a mean-field microkinetic model on RPBE//rev-vdW-DF2 (worse than guessing on published processes) predicts that thermal ALD of iridium on the Ir(211) surface by sequential pulsing of (methylcyclopentadienyl)(1,5-cyclooctadiene)iridium(I) and O3 (doses: 10 Pa for 2 s then 100 Pa for 10 s, with 5 s purges, cod: 1,5-cyclooctadiene) (remark: this model missed its lab check; every site acts as a step edge in the model; the precursor already loosens a ligand as it lands; the model has no sink for the precursor's carbon, so any that stays limits growth; saturation is unsure, as dense layers rebuild the surface; etching, with solid C favoured; that may be false, as this functional puts deposition too far uphill; etching may be this functional's error) has a net Ir gain per ALD cycle at a substrate temperature of 100 °C of -6.6e+06 atoms/nm².